compound; symmetry; case; method; remark; result
rhombohedral rhodium palladium platinum oxide Rh4Pd3PtO8; R-3m; -; DFT-PBEsol; -; "density of states within about 0.4 eV of the Fermi energy 0.256 states/eV per atom; ΔE_mix vs. R-3m RhPdO2 and R-3m RhPtO2 0.803 meV atom⁻¹"
triclinic ZrSe2I2; P-1; -; GLLB-SC; -; directionally averaged hole effective mass (harmonic mean) 1.241 m0
Ta3V3Rh2; R32; (10-10) surface, 10.0 Å film; DFT-PBEsol; -; E_vac − EF 4.20 eV
IrRh2NiAl4; R-3m; (10-10) surface, 6.0 Å film; DFT-r2SCAN; -; surface energy γ 2.15 J m⁻²
monoclinic TiGeO4; P2/c; -; DFT-HSE06; -; "calculated widest gap in the density of states around EF 4.004 eV; calculated energy gap between occupied and unoccupied states 4.004 eV"
tetragonal In2AsSb(100) surface; P4/nmm; 5.7 Å film; SevenNet-0 (machine-learned potential); -; surface energy γ 0.16 J m⁻²
Nb4CuGaC2; P-6m2; (11-20) surface, 6.2 Å film; DFT-r2SCAN; -; density of states within about 0.2 eV of the Fermi energy 0.579 states/eV per atom
DySBr; Pmmn; sheet, 2 layers; r2SCAN+D3(BJ); doubtful; cleavage energy 0.23 J m⁻²
tetragonal intermetallic TaNb4Mo5(110) surface; P4/mmm; 4.5 Å film; DFT-r2SCAN; -; density of states within about 0.2 eV of the Fermi energy 1.320 states/eV per atom
SrAu2Al2; I4/mmm; (100) surface, 6.5 Å film; v2-sregTM; -; calculated E_gap 0.00 eV
orthorhombic intermetallic FePd3Cu; Cmcm; -; PBEsol+DMFT; -; calculated E_gap 0.00 eV
monoclinic strontium manganese gallium germanide SrMnGa2Ge; P2/m; -; PBEsol+DMFT; -; "maximum PM-phase persistent d-shell moment 0.809 μ_B; max. instantaneous d moment 2.119 μ_B"
orthorhombic Si; P222_1; substitutional boron impurity (site 7 of 7), 1 in 36; DFT-PBEsol; -; substitution energy E_sub 1.02 eV
tetragonal intermetallic Sc2VPt9; P4/mmm; neutral platinum vacancy defect (site 2 of 4), 24-atom cell; DFT-r2SCAN; doubtful; "total magnetic moment per cell 1.892 μ_B; maximum spin magnetic moment on a single atom 1.349 μ_B"
hexagonal intermetallic MgAu2Ga; P6_3/mmc; aluminum atom occupying a gallium lattice site, 1 in 8; DFT-PBEsol; -; substitution energy E_sub -0.37 eV
orthorhombic Pb6Se5Te; Pmmm; neutral tellurium antisite on the selenium site (site 3 of 3), 24-atom cell, from the pure elements; MACE-MPA-0 (machine-learned potential); -; defect formation energy 0.30 eV
tetragonal hafnium zirconium titanium nitride Hf2ZrTiN4; P4/mmm; boron atom occupying a nitrogen lattice site (next to 4 Hf and 2 Zr), 1 in 16; SOGGA; -; density of states within about 0.4 eV of the Fermi energy 0.380 states/eV per atom
intermetallic MoPt6Ni5; -; (001) film, about 11 Å thick ({110} on the underlying tetragonal axes), with Pd for the outermost Ni; optPBE-vdW; -; E_vac − EF 5.35 eV
tetragonal manganese nickel phosphide MnNi5P; P4/mmm; -; DFT-r2SCAN; -; "a-axis lattice constant 3.567 Å; unit-cell parameter c 6.246 Å"
monoclinic TaPt2SSe5; Cm; neutral selenium vacancy defect (site 1 of 5), 36-atom cell; HISS; doubtful: the average over energy may be far from the value at the Fermi level itself, and can even change the other way; density of states within about 0.4 eV of the Fermi energy 0.139 states/eV per atom
IrPd2Sn4; -; (10-11) film, about 11 Å thick (on the ordered crystal's own axes), with Ge for the outermost Sn; DFT-PBEsol; -; "average nearest-neighbor distance ⟨dNN⟩ 2.601 Å; separation of the outermost nuclei along the surface normal 8.403 Å; separation between a replacement atom and the closest atom in the rest of the thin film 2.435 Å"
rhombohedral tantalum niobium titanium carbide Ta2Nb2TiC5; R3m; neutral tantalum antisite on the niobium site (site 1 of 2), 40-atom cell; SOGGA; -; density of states within about 0.4 eV of the Fermi energy 0.327 states/eV per atom
hexagonal intermetallic Mg2RuIn(0001) surface; P6_3/mmc; 4.2 Å film; rev-vdW-DF2; doubtful; density of states within about 0.2 eV of the Fermi energy 0.775 states/eV per atom
monoclinic AsSeCl; C2/m; sheet, 1 layer; HSE06+D3; -; "average nearest-neighbor distance ⟨dNN⟩ 2.522 Å; separation of the outermost nuclei along the surface normal 3.376 Å; a-axis lattice constant 3.719 Å; unit-cell parameter b 6.470 Å"